- HfCuRhIn (F$\bar{4}$3m): rSCAN (remark: doubtful: it includes the strain energy of another functional's geometry) formation energy from the elements -0.5 eV/atom
- Sn$_2$Se$_2$S (Pm): LDA formation energy from the elements -0.4 eV/atom